bimolecular gas-phase exchange ReCl5 + Al(CH3)3 → Re(CH3)Cl4 + Al(CH3)2Cl
functional: ωB97X-D3(BJ)
d(Re–C) of the new bond in the first product: 2.05 angstrom
Mayer's bond order for the new rhenium-carbon bond in the first-listed product: 1.10
Hirshfeld partial charge on the Re atom of the first product: 0.47 e
length of the new aluminum–chlorine bond in the second reaction product: 2.11 angstrom
Al–Cl Mayer bond order in the second product (new bond): 1.14
q(Al) (Hirshfeld, second product): 0.58 e